{"formula": "amorphous Ga-Zn oxide (Ga:Zn = 1:1)", "case": "Ga atom (bonded to 4 O; 3.11 Å from the defect) at an O vacancy (charge +2; the missing O was bonded to 2 Ga and 1 Zn; nearest metals Zn at 2.5 Å, Ga at 2.9 Å, Ga at 2.9 Å, Zn at 2.9 Å and Ga at 3.1 Å)", "xc": "HSE06 on r²SCAN geometries", "remark": "such values missed their lab check; a learned potential made the glass; includes a lasting rearrangement of the glass", "⁷¹Ga quadrupolar coupling constant C_Q [MHz]": 15.7}
{"formula": "a-Ga-Zn-O (cation ratio Ga:Zn = 2:1)", "case": "Ga atom (bonded to 4 O; 2.98 Å from the defect) at interstitial H (charge +1; as a hydroxyl; nearest metals Ga at 2.3 Å, Zn at 2.6 Å, Zn at 2.6 Å, Ga at 3.0 Å and Zn at 3.3 Å)", "xc": "HSE06 on r²SCAN geometries", "remark": "such values missed their lab check; a learned potential made the glass", "⁷¹Ga quadrupolar coupling constant C_Q [MHz]": 14.0}
{"formula": "amorphous Ga2O3 (a-Ga2O3)", "case": "Ga atom (bonded to 5 O at 1.89 to 2.02 Å) (the lower in coupling of 2 such), defect-free, melt-quenched sample 5", "xc": "HSE06 on r²SCAN geometries", "remark": "such values missed their lab check; a learned potential made the glass", "⁷¹Ga quadrupolar coupling constant C_Q [MHz]": -8.3}
{"formula": "amorphous In-Ga oxide (In:Ga = 2:1)", "case": "Ga atom (bonded to 4 O; 3.03 Å from the defect) at interstitial H (charge -1; as a hydroxyl; nearest metals Ga at 2.3 Å, Ga at 2.4 Å, In at 2.6 Å, In at 2.8 Å and Ga at 3.0 Å)", "xc": "HSE06 on r²SCAN geometries", "remark": "such values missed their lab check; a learned potential made the glass; it may ionize in a larger cell; metals trap two of the electrons, and in HSE06 such forms are almost never as stable as charge +1; includes a lasting rearrangement of the glass", "⁷¹Ga quadrupolar coupling constant C_Q [MHz]": 24.3}
{"formula": "amorphous In-Ga oxide (In:Ga = 1:5)", "case": "Ga atom (bonded to 4 O; to 5 O without the defect; 3.87 Å from the defect) at an O vacancy (charge +2; the missing O was bonded to 3 Ga; nearest metals Ga at 2.1 Å, Ga at 2.5 Å, Ga at 2.8 Å, Ga at 3.1 Å and Ga at 3.2 Å)", "xc": "r²SCAN", "remark": "such values missed their lab check; a learned potential made the glass", "⁷¹Ga quadrupolar coupling constant C_Q [MHz]": 24.5, "quadrupolar asymmetry": 0.07}
{"formula": "amorphous In-Ga-Zn-O (In:Ga:Zn = 3:2:1)", "case": "Ga atom (bonded to 4 O; 3.99 Å from the defect) at an O vacancy (charge +2; the missing O was bonded to 2 In, 1 Ga and 1 Zn; nearest metals Ga at 2.0 Å, In at 2.1 Å, Zn at 2.2 Å, In at 2.2 Å and In at 3.4 Å)", "xc": "r²SCAN", "remark": "such values missed their lab check; a learned potential made the glass", "⁷¹Ga quadrupolar coupling constant C_Q [MHz]": 9.9, "quadrupolar asymmetry": 0.35}
{"formula": "amorphous In-Ga-Zn oxide (In:Ga:Zn = 10:1:1)", "case": "Ga atom (bonded to 4 O and 1 H; to 4 O without the defect; 1.64 Å from the defect) at an O vacancy holding two H (charge 0; as two H on metals; the missing O was bonded to 2 Ga and 1 Zn; nearest metals Ga at 1.6 Å, Ga at 2.1 Å, Zn at 2.1 Å, Ga at 3.2 Å and In at 3.5 Å)", "xc": "HSE06 on r²SCAN geometries", "remark": "such values missed their lab check; a learned potential made the glass; includes a lasting rearrangement of the glass", "⁷¹Ga quadrupolar coupling constant C_Q [MHz]": -11.4}
{"formula": "amorphous In-Ga-Zn-O (In:Ga:Zn = 1:3:2)", "case": "Ga atom (bonded to 4 O; 1.90 Å from the defect) at an O vacancy (charge +2; the missing O was bonded to 2 Ga and 1 Zn; nearest metals Ga at 1.9 Å, Zn at 2.6 Å, Ga at 2.6 Å, Ga at 3.3 Å and Zn at 3.4 Å)", "xc": "LAK on r²SCAN geometries", "remark": "such values missed their lab check; a learned potential made the glass", "⁷¹Ga quadrupolar coupling constant C_Q [MHz]": 17.5}